Calculations on Pb4SSe2Te [C2/m] with PET-MAD-S 1.6 (machine-learned potential) yield a mean atomic volume of 30 Å^3/atom.
Calculations on ZnSnN2 [R3m] (+1% biaxial strain in the (0001) plane) with r²SCAN+rVV10 yield a mean atomic volume of 14 Å^3/atom.